DFT results

Q: What does rVV10 give for orthorhombic InAlTe₃ (Cmc2₁, orthorhombic) (remark: doubtful: the gap is so narrow that the bands may be inverted)?
A: The electron effective mass is 0.09 m_e.

Q: What does EV93 give for monoclinic CaVAs₂O₈ (C2/m, monoclinic)?
A: The electron effective mass is 2.81 m_e.

Q: What does DFT (PBEsol) give for Sn2GeSiO8 (P2/m)?
A: The electron effective mass is 0.23 m_e.

Q: What does DFT-LDA give for a 2D form of orthorhombic AlOCl (Pca2₁, orthorhombic) (2-layer stack)?
A: The electron effective mass is 0.48 m_e.

Task: estimate the DFT (PBEsol) result for monoclinic ordered K₂PdTe₀.₅Se₁.₅ (Cm, monoclinic).
Answer: electron effective mass 0.57 m_e

Q: What does rVV10 give for tetragonal Cd₂ZnSeTe₂ (I4̄m2, tetragonal)?
A: The electron effective mass is 0.04 m_e.

Task: estimate the GLLB-SC result for HfZrH4S4 (C2/m) (remark: doubtful).
Answer: electron effective mass 0.69 m_e

Task: estimate the DFT-LDA result for Rb2ZrBr3Cl3 (Fmm2) (remark: doubtful).
Answer: electron effective mass 1.02 m_e

Task: estimate the r2SCAN+rVV10 result for monoclinic ordered W₀.₅Mo₀.₅S₁.₅Se₀.₅ (Pm, monoclinic) (remark: doubtful).
Answer: electron effective mass 0.61 m_e

Task: estimate the r2SCAN+rVV10 result for rhombohedral ordered In₀.₂Ga₀.₈P₀.₈As₀.₂ (R3m, rhombohedral).
Answer: electron effective mass 0.15 m_e

Q: What does DFT (PBEsol) give for rhombohedral Cs₃Rb₂AuSb₂ (R3̄m, rhombohedral)?
A: The electron effective mass is 0.19 m_e.

Q: What does DFT (r2SCAN) give for monoclinic ordered In₀.₇₅Ga₀.₂₅Te₀.₅S₀.₅ (Pm, monoclinic)?
A: The electron effective mass is 0.16 m_e.

Q: What does HISS+SOC give for trigonal SrSnTeO₆ (P312, trigonal)?
A: The electron effective mass is 0.44 m_e.

Task: estimate the hybrid DFT (HSE06) result for orthorhombic GaBN₂ (Amm2, orthorhombic).
Answer: electron effective mass 0.54 m_e

Q: What does rev-vdW-DF2 give for tetragonal Na₂CdSiSe₄ (I4̄, tetragonal)?
A: The electron effective mass is 0.22 m_e.

Task: estimate the DFT (PBEsol) result for BaSrMgH6 (P3m1).
Answer: electron effective mass 0.40 m_e